Computed values

crystal	space group	system	method	remark	substitution energy [eV]
thallium hexafluorogermanate	Fm-3m	chlorine atom occupying a fluorine lattice site, sublattice concentration 1/24	SevenNet-0 (machine-learned potential)	-	1.99
Ru2NbZr	P4/mmm	hafnium atom occupying a zirconium lattice site, sublattice concentration 1/8	BEEF-vdW	doubtful: it includes the strain energy of another functional's geometry	-0.28
PtSr3	P312	potassium atom occupying a strontium lattice site, sublattice concentration 1/18	HSE06	-	0.94
ordered In0.75Al0.25As	Cm	titanium atom occupying an aluminum lattice site (site 2 of 2), sublattice concentration 1/6	LDA	doubtful: it includes the strain energy of another functional's geometry	0.84
ordered Hg0.75Zn0.25Te	R3m	indium atom occupying a zinc lattice site, sublattice concentration 1/4	PBEsol	-	0.48
L12 Pt3Ti	-	tungsten atom occupying a titanium lattice site, sublattice concentration 1/8	r2SCAN-L	doubtful: it includes the strain energy of another functional's geometry	3.42
In5GaP5As	Cm	Te substituting for P (site 5 of 5), 1 in 15	r2SCAN	doubtful	0.73
Sn3Ti5	P6_3/mcm	yttrium atom occupying a titanium lattice site (15-fold site), sublattice concentration 1/20	HSE06	-	-0.43